Simulation summary

According to HSE, YLaRbKTe4 (#10) (-1.6% biaxial strain in the (001) plane) has a longest distance from La to its first shell of neighbours of 3.209 Å and a strain normal to the (001) plane of 1.229 %.

According to HSE, AuLaSe2 (#58) (-1.5% biaxial strain in the (010) plane) has a longest distance from La to its first shell of neighbours of 3.055 Å and a strain normal to the (010) plane of 1.927 %.

According to r²SCAN, BiLaO2Se (#11) (+3% uniaxial strain along [001]) has a longest distance from La to its first shell of neighbours of 2.442 Å and a mean transverse strain of -0.972 %.

At the r²SCAN level, Ta2La4Na2S11O (#1) shows a longest distance from La to its first shell of neighbours of 3.294 Å.

At the r²SCAN level, Ba3LaO4 (C2/m) (-1.5% biaxial strain in the (001) plane) shows a longest distance from La to its first shell of neighbours of 2.511 Å and a strain normal to the (001) plane of 1.140 %.

At the HSE level, AlLaSeS (#6) (-0.8% biaxial strain in the (001) plane) shows a longest distance from La to its first shell of neighbours of 3.223 Å.

According to r²SCAN, LaGe5 (Immm) (+0.75% biaxial strain in the (100) plane) has a longest distance from La to its first shell of neighbours of 3.547 Å and a strain normal to the (100) plane of -0.492 %.

At the r²SCAN level, La2Y2PSbBi2 (P2/m) (-2.4% biaxial strain in the (100) plane) shows a longest distance from La to its first shell of neighbours of 3.247 Å and a strain normal to the (100) plane of 2.183 %.